{"formula": "Sn₂FeBa₃O₉", "sg": "P3̄m1", "xc": "LDA (VWN)", "density of states within about 0.4 eV of the Fermi level [states/eV per atom]": 0.185, "spin polarisation near the Fermi level [%]": 3.94, "largest spin moment on one atom [μB]": 3.112}
{"formula": "Cu₃Ir", "sg": "C2/m", "case": "+1% biaxial strain in the (001) plane", "xc": "r2SCAN", "lattice constant a [Å]": 8.743, "lattice constant b [Å]": 2.645, "lattice constant c [Å]": 4.421, "density [g/cm³]": 12.77, "mean distance to the nearest neighbour [Å]": 2.563, "shortest distance from Cu to its first shell of neighbours [Å]": 2.558}
{"formula": "NiPt₄CrP", "sg": "P4/mmm", "xc": "HSE06", "remark": "doubtful", "volume [Å³ per atom]": 14.6}
{"formula": "SnIn₂PdO₆", "sg": "R3", "xc": "PBEsol+DMFT", "largest lasting moment of a d shell in the paramagnet [μB]": 1.672, "largest instantaneous moment of a d shell [μB]": 1.755}
{"formula": "Bi₄Pd₄TiHf₂", "sg": "Pm", "xc": "PET-OMAD-S (machine-learned potential)", "lowest optical phonon at the zone centre (negative if imaginary) [cm⁻¹]": 42.31}
{"formula": "SnAl₂Se", "sg": "I4̄2d", "xc": "r2SCAN", "volume [Å³ per atom]": 26.8}
{"formula": "TiW2CrN4", "sg": "P3m1", "case": "P3m1 order with 4% unlike pairs", "xc": "PET-OMat-S (machine-learned potential)", "energy relative to the P3m1 order with 9% unlike pairs [meV/atom]": 24.28}
{"formula": "Sn₃Y₅N₈", "sg": "R3̄m", "xc": "HSE06", "formation energy [eV per atom]": -0.73}
{"formula": "Ge₂AlTaO₆", "sg": "R3̄", "case": "R-3 order with 0% unlike pairs", "xc": "r2SCAN+rVV10", "calculated band gap [eV]": 1.35}
{"formula": "C₇H₆Cl₄N₂O₂", "sg": "Cc", "case": "at 8 GPa", "xc": "DSH", "calculated band gap [eV]": 5.00}
{"formula": "Zn2SnSe4", "sg": "I-42m", "xc": "SevenNet-0 (machine-learned potential)", "shear modulus (Hill average) [GPa]": 14.50, "Young's modulus (Hill average) [GPa]": 37.40, "elastic constant C11 [GPa]": 40.40, "elastic constant C12 [GPa]": 21.85, "elastic constant C13 [GPa]": 24.44, "elastic constant C33 [GPa]": 44.78}
{"formula": "Fe3CoSi4", "sg": "R3", "case": "+2.4% biaxial strain in the (0001) plane", "xc": "MACE-MPA-0 (machine-learned potential)", "volume [Å³ per atom]": 11.0}
{"formula": "In₂Ti₆O", "sg": "Fm3̄m", "xc": "RPA@r2SCAN", "formation energy [eV per atom]": -0.79}
{"formula": "Rb2PdH6", "sg": "Fm-3m", "xc": "r2SCAN", "volume [Å³ per atom]": 17.2}
{"formula": "RhCo₃Ru₂", "sg": "Pmm2", "xc": "r2SCAN", "volume [Å³ per atom]": 12.6}
{"formula": "Ta₂O₅", "sg": "C2/m", "case": "at 12 GPa", "xc": "TM", "onset of strong absorption (10 per μm) [eV]": 3.422, "reflectance at 589 nm [%]": 18.17, "refractive index at 589 nm": 2.486, "extinction coefficient at 589 nm": 0.000, "refractive index at 193 nm": 2.030, "extinction coefficient at 193 nm": 1.222, "measured": "Ta2O5 (phase not stated) at ambient pressure: refractive index 2.28 (at 400 nm)"}